Simulation summary

crystal	symmetry	functional	shear modulus G [GPa]	Young's modulus E [GPa]
Ba₆Bi₄O	P4/mnc	r²SCAN+rVV10	19	47
KTi₂O₂N	P3̄m1	r²SCAN	104	258
Al₂ZrTe₄	P3̄m1	r²SCAN+D4	15	38
Lu₃Y₄Pd₄	P4/mbm	r²SCAN	8	24